Calculations on Cu5AuZnGa2 (Cmc21) with r2SCAN yield a principal component of the electric field gradient at the zinc site of -2.87 ×10²¹ V/m², a Zn quadrupolar asymmetry parameter η$_{Q}$ of 0.38, a Zn quadrupolar coupling constant C$_{Q}$ (absolute value) of 8.46 MHz and a frequency of the uppermost Zn NQR line of 2.47 MHz.